{"compound": "Ni/Si-terminated NiSi(111) precovered with 1.9 (EtCp) per nm², with SiH₃CH₃ adsorbed", "system": "in-plane cell area 1.54 nm²", "method": "RPBE//rev-vdW-DF2", "remark": "the same calculation in rev-vdW-DF2 missed its lab check on clean surfaces", "binding energy to the surface (negative if bound) [eV]": 0.42}
{"compound": "InMe3 adsorbed on AlN(10-10), with one NH2 on each top Al and one H on each top N", "system": "non-dissociative adsorption, θ = 1.08 nm⁻²", "method": "RPBE-D3//r2SCAN+rVV10", "remark": "not checked against measurements", "ΔE_ads (negative means binding) [eV]": -0.90}
{"compound": "SiHCl3 adsorbed on Si-terminated Mo3Si(110) precovered with 3.7 N(CH3)2 per nm²", "system": "1.35 nm² cell", "method": "rev-vdW-DF2", "remark": "this method missed its lab check on clean surfaces; the search may have missed a lower arrangement of the layer", "binding energy to the surface (negative if bound) [eV]": -0.35}
{"compound": "SiH3Cl adsorbed on Si-terminated tetragonal WSi2(112) precovered with 14.5 Si per nm²", "system": "1.24 nm² cell", "method": "optB88-vdW//rev-vdW-DF2", "remark": "the same calculation in rev-vdW-DF2 missed its lab check on clean surfaces; the surface itself rearranges; the layer rearranges into a lower form than its reference; an adsorbed state may be short-lived; the search may have missed a lower arrangement of the layer", "binding energy to the surface (negative if bound) [eV]": -0.64, "ΔΔE_ads vs. clean surface (positive = weaker binding) [eV]": -0.25}
{"compound": "atomic Br adsorbed on bare monoclinic ZrO2(-111)", "system": "coverage 0.75 per nm²", "method": "RPBE-D3//r2SCAN+rVV10", "remark": "not checked against measurements", "ΔE_ads (negative means binding) [eV]": -0.99, "adsorption energy referenced to half a gas-phase Br₂ molecule [eV]": 0.13}
{"compound": "CH₃ adsorbed on Si-terminated CoSi₂(111) with 3.4 EtCp groups per nm² adsorbed beforehand", "system": "in-plane cell area 1.49 nm²", "method": "optB88-vdW//rev-vdW-DF2", "remark": "the same calculation in rev-vdW-DF2 missed its lab check on clean surfaces; the layer has a lower arrangement that the search missed", "binding energy to the surface (negative if bound) [eV]": -2.35}
{"compound": "EtSH adsorbed on GaN(0001), with H on three in four of the top Ga atoms", "system": "non-dissociative adsorption, θ = 0.95 nm⁻²", "method": "HSE06-D3//r2SCAN+rVV10", "remark": "not checked against measurements; the slab has an unscreened polarization field", "ΔE_ads (negative means binding) [eV]": -1.54}
{"compound": "CF₂O/Ir(100)", "method": "optB88-vdW//rev-vdW-DF2", "remark": "the same calculation in rev-vdW-DF2 missed its lab check", "binding energy to the surface (negative if bound) [eV]": -0.69, "E_form using H₂O, CH₄, HF and H₂ gases as references [eV]": 1.99}
{"compound": "RuCl₂(CO)₃ on Ru/Si-terminated RuSi(110) (CsCl type) with 4.1 I/nm² precoverage", "system": "in-plane cell area 0.97 nm²", "method": "r2SCAN+rVV10//rev-vdW-DF2", "remark": "the same calculation in rev-vdW-DF2 missed its lab check on clean surfaces", "binding energy to the surface (negative if bound) [eV]": -1.96}
{"compound": "(CH₃)₂NNH₂ on CH₂CHCHCH₂-precovered Ru(0001) (2.0 CH₂CHCHCH₂/nm²)", "system": "in-plane cell area 1.02 nm²", "method": "RPBE//rev-vdW-DF2", "remark": "the same calculation in rev-vdW-DF2 missed its lab check on clean surfaces", "binding energy to the surface (negative if bound) [eV]": 0.23, "ΔΔE_ads vs. clean surface (positive = weaker binding) [eV]": 0.72}
{"compound": "Al(CH3CH(CH2)CH3)3 adsorbed on Al/Sc-terminated Al3Sc(111) precovered with 2.5 CH3CH(CH2)CH3 per nm²", "system": "2.03 nm² cell", "method": "r2SCAN+rVV10//rev-vdW-DF2", "remark": "the same calculation in rev-vdW-DF2 missed its lab check on clean surfaces", "binding energy to the surface (negative if bound) [eV]": -1.25, "ΔΔE_ads vs. clean surface (positive = weaker binding) [eV]": 0.34}
{"compound": "SiF4 adsorbed on fluorinated bixbyite Y2O3(111), with 3.1 bridging F per nm²", "system": "coverage 0.52 per nm², intact", "method": "HSE06-D3//r2SCAN+rVV10", "remark": "not checked against measurements", "ΔE_ads (negative means binding) [eV]": -2.17}
{"compound": "CH₃OH coadsorbed with EtCp on Mo(110) (EtCp preadsorbed at 2.3 nm⁻²)", "system": "in-plane cell area 1.75 nm²", "method": "rev-vdW-DF2", "remark": "this method missed its lab check on clean surfaces", "binding energy to the surface (negative if bound) [eV]": -0.48}
{"compound": "O₂ adsorbed on α-cristobalite SiO₂(101) with 4.9 NH₂ per nm²", "system": "non-dissociative adsorption, θ = 0.61 nm⁻²", "method": "rev-vdW-DF2//r2SCAN+rVV10", "remark": "not checked against measurements; the surface is metastable, as it has a lower form", "ΔE_ads (negative means binding) [eV]": -0.13}
{"compound": "SiH(NMe2)3 adsorbed on bare In0.5Ga0.5As(110)", "system": "non-dissociative adsorption, θ = 0.69 nm⁻²", "method": "HSE06-D3//r2SCAN+rVV10", "remark": "the same calculation in r2SCAN+rVV10 missed its lab check; the alloy is an ordered stand-in", "ΔE_ads (negative means binding) [eV]": -1.22}
{"compound": "hexafluoroacetylacetone (enol) adsorbed on Si(100)-(2×1), with one NH2 and one H on each dimer, and every NH2 on the same side of the row", "system": "non-dissociative adsorption, θ = 0.85 nm⁻²", "method": "HSE06-D3//r2SCAN+rVV10", "remark": "not checked against measurements; at best metastable, as a reacted form is lower in r2SCAN+rVV10", "ΔE_ads (negative means binding) [eV]": -0.55}